Simulation summary

At the PBEsol level, Sr5MgO6 [C2/m] shows a lowest zone-center optical phonon frequency (negative if imaginary) of -71.18 cm-1, a relative permittivity ε_r (electronic contribution, averaged over directions) of 3.883 and an orientationally averaged refractive index in the long-wavelength limit of 1.970. At the r²SCAN+D4 level, trigonal LiSrTlCl6 [P312] shows a formation enthalpy of -1.78 eV/atom.